DFT results

chalcopyrite CuInSe2 (I-42d, tetragonal) | hybrid DFT (HSE06) | computed least direct gap 0.75 eV | computed band gap with spin-orbit coupling 0.67 eV [measured: band gap 1.02 eV (chalcopyrite), band gap 1.02 eV (chalcopyrite, approximate)]
La2YC (P-3m1, trigonal) | DFT (r2SCAN) | shear modulus 20 GPa | Young's modulus 51 GPa
1T-SiS2 (P-3m1, trigonal) | DFT (r2SCAN) | density 2.63 g/cm³ | energy above competing phases 132 meV/atom | cohesive energy 4.15 eV/atom [measured: SiS2 (Ibam): density 2020 kg/m³ (298 K), cohesive energy 4.21 eV per atom (heats of formation)]
Mg4TiN4 (P-1, triclinic) | AMSET without the carriers' screening of phonons (r2SCAN's bands fitted to HSE06's, with spin-orbit coupling) | mobility of holes at 900 K by AMSET 1 cm²/(V s) | peak power factor with holes at 900 K by AMSET 3.2 μW/(cm K²) | Seebeck coefficient with 10¹⁹ holes per cm³ at 900 K by AMSET 605 μV/K | peak figure of merit with holes at 900 K for an assumed lattice 0.27 | mobility of holes at 900 K by AMSET along the second-best axis 0.0 cm²/(V s) | rate at which polar phonons scatter holes in the pure crystal at 900 K 493.1 per ps